Compound & Space group & System & Method & Remark & Surface energy [J m⁻²] & measured \\
\hline
(110)-oriented cubic ordered Nb$_{0.5}$Ta$_{0.5}$Mo surface & Fm-3m & 6.8-Å-thick slab & DFT (PBE) & - & 2.74 & - \\
NiSb2 & Pnnm & (100) surface, 5.2 Å film & DFT-LDA & doubtful: it includes the strain energy of another functional's geometry & 1.52 & - \\
(11-20)-oriented rhombohedral PtCoSi$_4$ surface & R-3m & 5.8-Å-thick slab & DFT (PBE) & doubtful: it includes the strain energy of another functional's geometry & 1.39 & - \\
(100)-oriented t-HfO$_2$ surface & - & 10.8-Å-thick slab & PW91 & doubtful: it includes the strain energy of another functional's geometry & 1.07 & - \\
(010)-oriented orthorhombic Ta$_2$O$_5$ surface & Pmmn & 13.1-Å-thick slab & revPBE & doubtful: it includes the strain energy of another functional's geometry & 0.51 & - \\
(10-10)-oriented hcp Al surface & - & 12.3-Å-thick slab & SevenNet-l3i5 (machine-learned potential) & - & 0.67 & Al (Fm-3m): mean surface energy = 0.98 J/m² \\
PtNiSi2 & Pmn21 & (100) surface, 3.5 Å film & DFT (PBE) & - & 1.41 & - \\
(001)-oriented cubic SiS$_2$ surface & Pa-3 & 11.4-Å-thick slab & DFT (PBEsol) & doubtful: the cells may differ in a second way, such as a distortion that only some of them made, so their differences needn't come from the stated change & -0.96 & - \\